| formula | space group | system | functional | result |
|---|---|---|---|---|
| BiTe₄Tl₅ | - | (110) thin film, around 9 Å in thickness, indices relative to the ordered structure's axes, outermost Tl exchanged for Ag | HSE12s | ionization potential 5.03 eV |
| MgS₄Se₂Zn₅ | P3m1 | - | hybrid DFT (HSE06) | calculated widest gap near the Fermi level 2.797 eV; calculated gap between filled and empty levels 2.797 eV |